compound  symmetry  functional  result
PuEuBa₂O₆  P2₁/c  hybrid DFT (HSE06)  computed least direct gap 3.12 eV
Pd₂ZnRb₂O₆  C2/m  DFT (r2SCAN)  computed least direct gap 1.70 eV
SnAl₂Te  I4̄2d  hybrid DFT (HSE06)  computed least direct gap 1.71 eV; computed band gap with spin-orbit coupling 1.47 eV; computed least direct gap with spin-orbit coupling 1.53 eV
AgHfO₅P  C2/c  hybrid DFT (HSE06)  computed least direct gap 4.62 eV; computed band gap with spin-orbit coupling 4.57 eV; computed least direct gap with spin-orbit coupling 4.57 eV